{"formula": "orthorhombic ordered VMo0.25W0.75", "sg": "#69", "xc": "optB86b-vdW", "mean density of states in a window of roughly ±0.4 eV centred on E_F [states/eV per atom]": 0.940}
{"formula": "Rb2PdOSe", "sg": "Imm2", "xc": "r2SCAN+D3(BJ)-ATM", "calculated lowest direct bandgap [eV]": 1.724}
{"formula": "trigonal Ba3FeBi2O9", "sg": "#164", "case": "+4.5% shear strain between [11-20] and [1-100]", "xc": "PBEsol", "mean density of states in a window of roughly ±0.4 eV centred on E_F [states/eV per atom]": 0.185, "spin polarisation near the Fermi level [%]": -36.68, "largest on-site spin moment [μ_B]": 2.613, "strain-induced change in total energy [meV atom⁻¹]": 5.445, "shear stress σ_s [GPa]": 2.595}
{"formula": "tetragonal Co2CuSi2", "sg": "#127", "xc": "HSE06", "mean density of states in a window of roughly ±0.2 eV centred on E_F [states/eV per atom]": 0.208}